* Au2Al in Pnma: DFT (r2SCAN) electronic density of states near the Fermi level (within about 0.4 eV) 0.211 states/eV per atom